{"formula": "HfTiMnRh", "sg": "P4mm", "case": "neutral Hf vacancy, 32-atom cell", "xc": "DFT (r2SCAN)", "mean outward shift of the defect site's first shell of neighbours [Å]": -0.029, "largest shift of a host atom [Å]": 0.119}
{"formula": "Mg4Rh3Cu(100) surface", "sg": "I4/mmm", "case": "4.4 Å thick film", "xc": "r2SCAN+rVV10", "density of states within about 0.2 eV of the Fermi level [states/eV per atom]": 0.743}
{"formula": "In3Ga3Se4Te2", "sg": "Cm", "case": "freestanding sheet, 1-layer-thick film", "xc": "r2SCAN+D3(BJ)", "remark": "doubtful", "electron affinity [eV]": 4.0}
{"formula": "PdAuAgIn", "sg": "I-4m2", "xc": "DFT (r2SCAN)", "density of states within about 0.2 eV of the Fermi level [states/eV per atom]": 0.354, "mean Fermi velocity [10⁵ m/s]": 10.35}